First-principles data

formula; case; functional; remark; binding energy (positive if bound) relative to interstitial F 0.3 Å into the monolayer MoS2 (Fermi level at the VBM of monolayer MoS2) [eV]; binding energy (positive if bound) relative to interstitial F 0.3 Å into the monolayer MoS2 (Fermi level at mid-gap of monolayer MoS2) [eV]
S vacancy with added F near the interface of amorphous HfO2 on monolayer MoS2; 1L-MoS2 side of interface 1, defect-interface separation 1.5 Å; r²SCAN+rVV10; "one site in one model; not checked against measurements"; 2.4; 0.67